## CsKPaCl6 (#163)
r2SCAN+rVV10 results
formation energy: -2.33 eV/atom